{"formula": "Hf2SnC MAX phase", "sg": "P63/mmc", "case": "face: (1 0 0), rich: C", "xc": "r2SCAN meta-GGA", "surface energy of the lowest termination of (100) at the C-rich limit [J/m²]": 1.66}